Computed values

At the r2SCAN meta-GGA level, Zr6Al2P (P-62m) shows an average QTAIM charge of Zr of 0.83 e, an average QTAIM charge of Al of -1.43 e and an average QTAIM charge of P of -2.10 e.
According to r2SCAN meta-GGA, Ca2Zn7Al (P-4m2) has an average QTAIM charge of Ca of 1.40 e, an average QTAIM charge of Zn of -0.51 e and an average QTAIM charge of Al of 0.79 e.
At the r2SCAN meta-GGA level, BaPt2Zn5 (Immm) shows an average QTAIM charge of Ba of 1.33 e, an average QTAIM charge of Pt of -1.36 e and an average QTAIM charge of Zn of 0.28 e.
According to r2SCAN meta-GGA, Nb7V (I4/mmm) has an average QTAIM charge of Nb of -0.03 e and an average QTAIM charge of V of 0.23 e.